Calculated properties

Q: What does ωB97X-D3(BJ) give for the product complex of the gas-phase ligand exchange MoOF4 + Si2H6 → MoH(O)F3 + SiH3SiH2F (singlet)?
A: The distance between the Si and F atoms that become bonded in the reaction is 1.65 angstrom and the Mayer bond order of the Si–F bond formed in the reaction is 0.88.

Q: What does ωB97X-D3(BJ) give for the pre-reaction complex of the gas-phase ligand exchange IrF6 + Si2H6 → IrHF5 + SiH3SiH2F (quartet)?
A: The distance between the Si and F atoms that become bonded in the reaction is 1.97 angstrom and the Mayer bond order of the Si–F bond formed in the reaction is 0.46.

Task: estimate the PBE0-D3(BJ) result for gaseous [SiF2]2.
Answer: d_Si-F (central atom-ligand bond) 1.596 angstrom, IAO atomic charge at the Si center 1.08 e, atoms-in-molecules (AIM) charge of the central Si atom 1.72 e and interatomic distance between the two central atoms 2.550 angstrom

Q: What does B3LYP-D4/C-PCM give for the third transition state in the aqueous cleavage of the Si-F bond of SiF3-F by NH3 (3 further explicit waters, etchant at 1 mol/L, associative path; at this point: Si-N forms)?
A: The d(Si–F) for the bond to the leaving group is 1.634 angstrom, the imaginary-mode frequency νi (magnitude) is 86 cm^-1, the forming Si–N bond distance is 3.369 angstrom and the bond angle between the attacking and departing groups is 75 deg.